## Ru4NiSi5 (ruthenium nickel silicide) (C2/m)
PET-OMat-S (machine-learned potential) results
atomic volume: 12 Å³/atom

## BaMg2InGa (I4mm), neutral Mg vacancy, 25-atom cell, from the pure elements
SevenNet-0 (machine-learned potential) results
formation energy E_f: 0.9 eV

## Ti5CrRh4 (P4/mmm), (110) surface, 8.4 Å film
r2SCAN results
remark: doubtful
density of electronic states g(E) within roughly 0.2 eV on either side of the Fermi level: 0.745 states/eV per atom
electron spin polarization in an energy window around EF: -8.91 %
maximum local spin moment: 3.358 μB

## CaPt2In intermetallic (P6_3/mmc), (10-10) surface, 11.8 Å film
HSE06 results
density of electronic states g(E) within roughly 0.2 eV on either side of the Fermi level: 0.297 states/eV per atom

## La2Ce4CoSn2 intermetallic (Amm2)
PET-OMat-S (machine-learned potential) results
remark: doubtful: it relaxed to a cell whose proportions differ from the given one's by over 8%
atomic volume: 28 Å³/atom

## ordered CdS0.5Se0.125Te0.375 (P1), neutral missing S atom (site 1 of 4), 32-atom cell, from the pure elements
PBEsol results
formation energy E_f: 2.7 eV

## KRhF6 (potassium rhodium fluoride) (R-3), (11-20) surface, 11.2 Å film
r2SCAN results
average nearest-neighbor distance ⟨dNN⟩: 1.975 Å
extent of the slab's atomic coordinates along the surface normal: 10.52 Å
shortest interatomic distance: 1.833 Å

## Sn3Ge4S3Se4 (Cm), Al-on-Ge substitution (site 2 of 4), 1 in 12
SevenNet-l3i5 (machine-learned potential) results
remark: doubtful: it relaxed to a cell whose proportions differ from the given one's by over 8%
substitution energy: -0.7 eV

## La6Co2N (lanthanum cobalt nitride) (C2/m)
SevenNet-0 (machine-learned potential) results
remark: doubtful: it relaxed to a cell whose proportions differ from the given one's by over 8%
atomic volume: 28 Å³/atom

## ordered PbS0.2Te0.8 (Immm)
HSE06 results
enthalpy of formation: -0.5 eV/atom

## Hf2CN (Pmm2), O substituting for N (site 3 of 4), 1 in 8
r2SCAN results
substitution energy: -1.3 eV

## Ba8Au5Ag intermetallic (I-4), neutral Ag on the Au site (site 1 of 2), 28-atom cell
HSE06 results
density of electronic states g(E) within roughly 0.4 eV on either side of the Fermi level: 0.651 states/eV per atom